A Cd substitutional on Al in tetragonal ordered Ga0.5Al0.5Sb [P-4m2] (chemically ordered alloy) was studied in HSE06 (remark: spin-orbit coupling matters here, and is left out; may be too deep; not checked against measurements), where its acceptor level (0/-) above E_v equals 0.17 eV and its acceptor level (0/-) below E_c equals 0.92 eV. A Mn substitutional on Al in monoclinic ordered Ga0.125Al0.875N [Cm] (atomically ordered alloy, substitution at the 4b Wyckoff site, 4 neighbouring N atoms, average site–N distance 1.89 Å) was studied in HSE06 (remark: less sure for a partly filled d or f shell; the host's gap may be too narrow; this method missed its lab check), where its double donor level (2+/+) above E_v equals 0.65 eV, its double donor level (2+/+) below E_c equals 4.58 eV, its donor level (+/0) above E_v equals 1.19 eV, its donor level (+/0) below E_c equals 4.03 eV, its acceptor level (0/-) above E_v equals 2.26 eV and its acceptor level (0/-) below E_c equals 2.97 eV. Mo in an interstitial position in monoclinic ZrO2 was studied in G0W0 from r²SCAN + r²SCAN relaxation energies (remark: a lower state may be missing; less sure for a partly filled d or f shell; a charge may not be stable; the host's gap may be too narrow; not converged with the cell's size; not checked against measurements), where its double acceptor level (-/2-) above E_v equals 5.01 eV. Within r²SCAN+rVV10 with HSE06 band edges, an Ir substitutional on Cd in cubic ordered Mg0.75Cd0.25Te [P-43m] (chemically ordered alloy) (remark: spin-orbit coupling matters here, and is left out; less sure for a partly filled d or f shell; the host's gap may be too narrow) is found to have a donor level (+/0) above E_v of 0.80 eV, a donor level (+/0) below E_c of 1.95 eV, an acceptor level (0/-) above E_v of 2.12 eV and an acceptor level (0/-) below E_c of 0.63 eV. S on O's site next to a vacancy of Ga in beta-Ga2O3 [C2/m] (on the Ga site with 4 O neighbours at a mean 1.84 Å and the O site with 4 Ga neighbours at a mean 2.01 Å, net spin 1 μB at charge +2 and 0 μB at charge +1, in a metastable form at charge +2 and +1) was studied in HSE06 (remark: it has rearranged away from the named sites; one charge is never the lowest (negative U); the same atoms are lower as another defect), where its double donor level (2+/+) above E_v equals 1.66 eV and its double donor level (2+/+) below E_c equals 2.55 eV. a-InGaZnO4 with interstitial O (at a site where it rests at charge 0 as a peroxide ion, with O bonded to Ga at 2.00 Å, Zn at 2.28 Å, and O bonded to Ga at 1.93 Å, Zn at 2.14 Å, In at 2.43 Å) was studied in r2SCAN (remark: a learned potential made the glass; not checked against measurements, and a related check on crystals missed; one site in one model), where its transition level (0/2-) above E_v equals 0.36 eV. Li in an interstitial position paired with a N substitutional on O in quartz (SiO2) [P3221] (N↑ − N↓ equivalent to 1 μB at q = -1 and 0 μB at q = -2, higher-lying local minimum at q = -1) was studied in HSE06 (remark: one charge is never the lowest (negative U); the pair isn't bound at some charges), where its double acceptor level (-/2-) above E_v equals 6.84 eV and its double acceptor level (-/2-) below E_c equals 0.98 eV. H in an interstitial position paired with an O vacancy in ordered Hf0.5Zr0.5O2 [Pc] (on the O sublattice with 2 Hf and 1 Zr neighbours, average bond length 2.11 Å, total magnetization 1 μB for q = +2 and 0 μB for q = +1, in a metastable structure at q = +1) was studied in DD-r²SCAN (remark: one charge is never the lowest (negative U); the pair isn't bound at some charges), where its double donor level (2+/+) above E_v equals 4.52 eV and its double donor level (2+/+) below E_c equals 1.81 eV. Within r²SCAN with HSE06 band edges, a K substitutional on Ga in CuAu-ordered Ga0.5Al0.5As (chemically ordered alloy) is found to have a donor level (+/0) above E_v of 0.02 eV, a donor level (+/0) below E_c of 1.82 eV, an acceptor level (0/-) above E_v of 0.68 eV, an acceptor level (0/-) below E_c of 1.17 eV, a double acceptor level (-/2-) above E_v of 1.03 eV and a double acceptor level (-/2-) below E_c of 0.81 eV. A P substitutional on In in cubic ordered In0.25Al0.75As [P-43m] (chemically ordered alloy) was studied in G0W0 from r²SCAN + r²SCAN relaxation energies (remark: not converged with the cell's size; not checked against measurements), where its double donor level (2+/+) above E_v equals 0.95 eV, its donor level (+/0) above E_v equals 1.30 eV and its acceptor level (0/-) above E_v equals 2.02 eV. Within HSE06, an As substitutional on Ge in argutite (GeO2) (overall spin moment 1 μB when the defect charge is 0, 0 μB when it is -1) (remark: one charge is never the lowest (negative U)) is found to have an acceptor level (0/-) above E_v of 3.41 eV and an acceptor level (0/-) below E_c of 0.36 eV. Within r²SCAN+rVV10 + SOC, calcium adatom on a free-standing trigonal-prismatic (2H) WSe2 monolayer (remark: depends on the cell's size; its spin or shape changed in this method; such values missed their lab check) is found to have an acceptor level (0/-) above E_v of 1.74 eV, an acceptor level (0/-) below E_c of -0.33 eV and an ε(0/-1) − E_vac of -3.35 eV.